First-principles data

With r²SCAN, we obtain for Ni5GaSe8 (F-43m) a nearest neighbours (Ni–Se) of 2.35 Å and a nearest neighbours (Ga–Se) of 2.41 Å.

With r²SCAN, we obtain for FeNi2Cu (Pmmm) a mean Bader basin volume (Fe) of 10.5 Å³, a mean Bader basin volume (Ni) of 11.4 Å³ and a mean Bader basin volume (Cu) of 11.0 Å³.

Calculations on Ba2PtAg (P21/m) with r²SCAN yield an elastic constant (C11) of 47.8 GPa, an elastic constant (C12) of 26.6 GPa, an elastic constant (C13) of 21.0 GPa, an elastic constant (C22) of 53.9 GPa, an elastic constant (C23) of 29.4 GPa and an elastic constant (C33) of 52.4 GPa.

Calculations on Ba2Rh4BiSb3 (P-4m2) with r²SCAN yield a width of hyperbolic range of 0.00 eV and a mean interband ε2 from 800 to 2500 nm of 31.